HSE run on Ga4AlP3Sb2 [R3m] finished: theoretical Eg^dir = 0.361 eV, hole eff. mass (directional harmonic avg.) = 0.183 m0
r²SCAN run on vacancy-ordered double perovskite Rb2SnBr6 [Fm-3m], +1.5% biaxial strain in the (001) plane finished: theoretical band gap = 1.68 eV
optB88-vdW run on L12 TiIr3 [Pm-3m], -1% biaxial strain in the (111) plane finished: density of electronic states g(E) within roughly 0.2 eV on either side of the Fermi level = 0.669 states/eV per atom, average vF = 4.936 10⁵ m/s
r²SCAN run on Al3InP2As2 [P-4m2, #115], -1% uniaxial strain along [110] finished: unit-cell parameter a = 3.998 angstrom, c-axis length = 11.40 angstrom, calculated density = 3.713 g/cm³, mean nearest-neighbour distance = 2.433 angstrom, distance from aluminum to the closest atom in its first coordination shell = 2.397 angstrom, maximum distance from Al to its first-shell neighbors = 2.440 angstrom